W3FeCo2C (Fd-3m) by PBE -> calculated band gap on the k-point mesh, which may exceed the true gap (0 if below 0.1 eV) 0.00 eV
SnTiBa2O6 (No. 225) by RPBE -> mean atomic volume 14.2 Å3/atom